{"compound": "three-N-backbonded Ga dangling bond plus NH₂ near the interface between SiO₂ and the polar faces of GaN", "system": "at a depth of 0.7 Å in GaN, measured from interface 1 between its Ga face (0001) and SiO₂", "method": "r2SCAN meta-GGA", "remark": "one site in one model; the site was built around H, so may be tight; a lower structure may be missing; the passivant also bonds to other atoms; its depth differs with its charge; not checked against measurements", "binding energy (positive if bound) relative to a free NH2 radical (charge 0 before and after) [eV]": 4.10, "binding energy (positive if bound) relative to a free NH2 radical (Fermi level at the VBM of GaN) [eV]": 1.92, "binding energy (positive if bound) relative to a free NH2 radical (Fermi level at mid-gap of GaN) [eV]": 2.97, "binding energy (positive if bound) relative to a free NH2 radical (Fermi level at the CBM of GaN) [eV]": 4.10}
{"compound": "a Si dangling bond (backed by three C) with added NH2 near the interface of Al2O3 on 4H-SiC(0001)", "system": "0.9 Å into the 4H-SiC from interface 1, the Si face, (0001), of 4H-SiC against Al2O3", "method": "HSE06 hybrid DFT", "remark": "one site in one model; the site was built around H, so may be tight; a lower structure may be missing; the passivant also bonds to other atoms; its depth differs with its charge; not checked against measurements", "binding energy (positive if bound) relative to a free NH2 radical (charge 0 before and after) [eV]": 3.74, "binding energy (positive if bound) relative to a free NH2 radical (Fermi level at the VBM of 4H-SiC) [eV]": 2.08, "binding energy (positive if bound) relative to a free NH2 radical (Fermi level at mid-gap of 4H-SiC) [eV]": 3.65, "binding energy (positive if bound) relative to a free NH2 radical (Fermi level at the CBM of 4H-SiC) [eV]": 3.12}
{"compound": "Ge_2O≡Ge• dangling bond with added NH₂, near the Al₂O₃/Ge(001) interface", "system": "0.8 Å into the germanium from its upper (001) interface with Al₂O₃ (interface 1)", "method": "HSE06 hybrid DFT", "remark": "one site in one model; the site was built around H, so may be tight; a lower structure may be missing; the passivant also bonds to other atoms; not checked against measurements", "binding energy (positive if bound) relative to a free NH2 radical (charge 0 before and after) [eV]": 3.46, "binding energy (positive if bound) relative to a free NH2 radical (Fermi level at the VBM of Ge) [eV]": 3.46, "binding energy (positive if bound) relative to a free NH2 radical (Fermi level at mid-gap of Ge) [eV]": 3.23, "binding energy (positive if bound) relative to a free NH2 radical (Fermi level at the CBM of Ge) [eV]": 2.89}